{"compound": "V5Pd7(100) surface", "space_group": "C2/m", "system": "12.2 Å film", "method": "DFT-r2SCAN", "workfunction [eV]": 4.41}
{"compound": "PbSnPo2(11-20) surface", "space_group": "R-3m", "system": "9.2 Å film", "method": "HISS", "remark": "doubtful: it includes the strain energy of another functional's geometry", "surface energy γ [J/m²]": 0.19}
{"compound": "Ta8Ag", "space_group": "I4/mmm", "system": "(110) surface, 13.6 Å film", "method": "r2SCAN+SOC", "theoretical electronic band gap [eV]": 0.00}
{"compound": "Sc4SnBiN2", "space_group": "P-6m2", "method": "PET-OMat-S (machine-learned potential)", "average volume per atom [Å^3/atom]": 17.6}
{"compound": "La5Ag2Sb", "space_group": "I4/mcm", "system": "Cu at the Ag position (Cu_Ag), 1 in 8", "method": "r2SCAN+D3(BJ)+SOC", "remark": "doubtful: it includes the strain energy of another functional's geometry", "ΔE_sub [eV]": 0.19}
{"compound": "Re6Fe6Al3Ga", "space_group": "Fmm2", "method": "DFT-r2SCAN", "average volume per atom [Å^3/atom]": 13.5}
{"compound": "CuI (copper(I) iodide)", "system": "neutral Cu vacancy (V_Cu) in a sheet, 36-atom cell, I-rich", "method": "optPBE-vdW", "remark": "doubtful: it includes the strain energy of another functional's geometry", "defect formation enthalpy ΔHf [eV]": -0.74}
{"compound": "La2SnO5", "space_group": "Pbam", "method": "SevenNet-0 (machine-learned potential)", "average volume per atom [Å^3/atom]": 13.8}
{"compound": "Ta5B2Si", "space_group": "Fmmm", "system": "Sn substituting for Si, 1 in 4", "method": "MS1", "DOS within ~0.4 eV of EF [states/eV per atom]": 0.331}
{"compound": "Cd5Zn3Se6Te2", "space_group": "R3m", "system": "neutral Cd antisite on the Te site (Cd_Te) (next to 4 Cd), 48-atom cell, from the pure elements", "method": "DFT-HSE06", "defect formation enthalpy ΔHf [eV]": 2.63}
{"compound": "In6P4SbAs", "space_group": "C222", "method": "SevenNet-0 (machine-learned potential)", "bulk modulus [GPa]": 48}
{"compound": "Mn5B3", "space_group": "Fmmm", "system": "neutral B vacancy (V_B) (10-fold site), 32-atom cell", "method": "BEEF-vdW", "DOS within ~0.4 eV of EF [states/eV per atom]": 0.864, "spin polarisation near the Fermi level [%]": 40.92, "net spin magnetization integrated over the cell [μ_B]": 28.41, "largest local magnetic moment (spin contribution) [μ_B]": 1.681}